DFT results

[r2SCAN meta-GGA] Ta2N in P-31m, trigonal, vacancy-mediated Rh diffusion, on Ta's site, paired with a vacancy of Ta (remark: this method missed its lab check): diffusion activation energy at constant vacancy concentration = 2.83 eV
[optB86b-vdW on r2SCAN geometries] Ni3Si in Pm-3m, cubic, vacancy-mediated Ag diffusion, on Ni's site, paired with a vacancy of Ni (remark: the same calculation in r2SCAN missed its lab check; an upper bound): diffusion activation energy at constant vacancy concentration = 0.81 eV
[RPBE on r2SCAN geometries] Mo3Si in Pm-3n, Ti migration by the vacancy mechanism, on Mo's site, paired with a vacancy of Mo (remark: the same calculation in r2SCAN missed its lab check): diffusion activation energy at constant vacancy concentration = 2.98 eV